We ran r2SCAN meta-GGA on Au5 In4 Mg1 (space group P1) and found that its average Bader volume of Mg is 7.0 Å3, its average Bader volume of Au is 25.5 Å3 and its average Bader volume of In is 19.3 Å3.